Computed values

According to LDA, SrCaSn (F4̄3m) has a hole effective mass (harmonic mean over directions) of 0.451 m_0, a VRH shear modulus G of 18.66 GPa, a modulus of elasticity (Hill average) of 46.99 GPa, an elastic tensor component C11 of 63.89 GPa and an elastic tensor component C12 of 16.77 GPa.